Simulation summary

Calculations on an O atom (bonded to C, and to Hf of the surface) of intact adsorbed CoCp(CO)2 on clean monoclinic HfO₂(001) surface (areal coverage of 0.95 per square nanometer) with r2SCAN on r2SCAN+rVV10 geometries (remark: the surface is metastable, as it has a lower form; a bond of the surface opens; less sure, as electrons probably drifted into a level that the hole pulls down) yield a QTAIM charge of O in the presence of the core hole, including the hole's charge of -0.75 e and a number of electrons gained by the adsorbate on core-hole formation from Bader analysis, which overestimates the charge transfer of 0.33. With r²SCAN, we obtain for Al on Zr's site next to Y on Hf's site in HfZrO4 [Pc] (polar orthorhombic phase, Hf and Zr in alternate (001) planes, charge -2) a q_Bader(O) for one atom 3.0 Å from the defect center (higher of 2 distinct values at this distance) of -1.34 e, a net Bader charge of one oxygen atom located 3.1 Å from the center of the defect, for the lower-valued of 2 kinds of site there of -1.36 e, a q_Bader(O) for one atom 3.1 Å from the defect center (higher of 2 distinct values at this distance) of -1.28 e, an O Bader charge (one atom, 3.4 Å from the defect center) of -1.42 e, a Hf Bader charge (one atom, 3.6 Å from the defect center) of 2.63 e and an O Bader charge (one atom, 3.8 Å from the defect center) of -1.39 e. With r2SCAN on r2SCAN+rVV10 geometries, we obtain for a surface O atom (bonded to H and Zr, and to C of the adsorbate; donating an H bond to O; 0.5 Å above the adsorbate-free surface's top heavy atom) beside intact adsorbed acetone on OH-terminated m-ZrO₂(-111) (4.5 bridging OH nm⁻²) (areal coverage of 0.75 per square nanometer) (remark: a bond of the surface opens) a ground-state QTAIM charge of O of -1.25 e and a QTAIM charge of O in the presence of the core hole, including the hole's charge of -0.82 e. Calculations on a surface O atom (bonded to H and Si, and to Zr of the adsorbate; level with the adsorbate-free surface's top heavy atom) beside intact adsorbed Zr(OiPr)4 on α-cristobalite SiO₂(101) slab with single (Q3) silanols at a coverage of 4.9 nm⁻² (areal coverage of 0.61 per square nanometer) with r2SCAN on r2SCAN+rVV10 geometries (remark: at best metastable, as a reacted form is lower) yield a ground-state QTAIM charge of O of -1.49 e and a QTAIM charge of O in the presence of the core hole, including the hole's charge of -0.91 e.